Calculated properties

At the DFT-r2SCAN level, Zn-site Cd at a perfect (undissociated) screw dislocation in ZnTe (F-43m) (b = 1/2⟨110⟩, line direction ⟨110⟩, lowest-energy core structure found, one defect per 17.3 Å of line) shows a distance from Cd to its nearest atom (in the bulk, charge 0) of 2.79 Å, a Löwdin charge of Cd (in the bulk, charge 0) of 1.19 e and a relaxation volume (in the bulk, charge 0) of 12.2 Å³. At the PBEsol ΔSCF on r2SCAN+rVV10 geometries level, a C atom (in C5H14OSbSeSi; bonded to 2 H, O and C) of the adsorbed product of the step O-Sb(OEt)2* + Se(SiMe3)2 → O-Sb(OEt)(Se(SiMe3))* + SiMe3(OEt) (earlier: Sb(OEt)3 binds at O-H and loses OEt as EtOH) on α-cristobalite SiO2(101) with 4.9 single silanols per nm² (coverage 0.61 per nm²) (remark: its lab check passed, but had no case like this; the product may have lower forms; less sure, as electrons probably drifted into a level that the hole pulls down) shows a core-level C 1s binding energy (from the vacuum level of the adsorbate-free surface, calibrated to one measured line) of 291.85 eV.